[a mean-field microkinetic model on rev-vdW-DF2 (worse than guessing on published processes)] thermal atomic layer deposition of NiSi from Ni(PF3)4 followed by SiH3N(CH3)2 on the mixed Ni/Si-terminated NiSi(111) surface, doses: 10 Pa for 2 s then 100 Pa for 10 s, with 5 s purges (remark: this model missed its lab check; saturation is unsure, as dense layers rebuild the surface; no growth of NiSi, with solid Si3N4 favoured; that may be false, as this functional puts deposition too far uphill): net Ni atom uptake per ALD cycle at 100 °C = 0.00 atoms/nm², net Si atom uptake per ALD cycle at 100 °C = 0.00 atoms/nm²
[a mean-field microkinetic model on optB88-vdW//rev-vdW-DF2 (worse than guessing on published processes)] AB-type thermal ALD process for NiSi2 on Si-terminated NiSi2(111) (A = Ni(iPr-dad)2, B = SiH4), doses: 10 Pa for 2 s then 100 Pa for 10 s, with 5 s purges, iPr-dad: 1,4-diisopropyl-1,4-diazabutadiene (remark: this model missed its lab check; growth from the precursor alone may be false; the model has no sink for the precursor's carbon, so any that stays limits growth; no growth of NiSi2, with solid Si3N4 favoured; that may be false, as this functional puts deposition too far uphill; not yet steady): net Ni atom uptake per ALD cycle at 200 °C = 0.0060 atoms/nm², net Si atom uptake per ALD cycle at 200 °C = 0.011 atoms/nm²
[a mean-field microkinetic model on rev-vdW-DF2 (worse than guessing on published processes)] thermal ALD of Ni2Si on Ni-terminated δ-Ni2Si(100) (b < a < c setting) using Ni(PF3)4 followed by Si3H8, doses: 10 Pa for 2 s then 100 Pa for 10 s, with 5 s purges (remark: this model missed its lab check; growth from the precursor alone may be false; saturation is unsure, as dense layers rebuild the surface; unlimited, CVD-like growth from an endless supply of gas, off the film's composition): net Ni atom uptake per ALD cycle at 200 °C = 0.23 atoms/nm², net Si atom uptake per ALD cycle at 200 °C = 0.45 atoms/nm², net Ni atom uptake per ALD cycle at 300 °C = 0.24 atoms/nm², net Si atom uptake per ALD cycle at 300 °C = 0.48 atoms/nm², net Ni atom uptake per ALD cycle at 400 °C = 0.24 atoms/nm², net Si atom uptake per ALD cycle at 400 °C = 0.47 atoms/nm²